Zr4AuIn3 in P4/mmm; r2SCAN; shear modulus: 53 GPa; elastic modulus: 136 GPa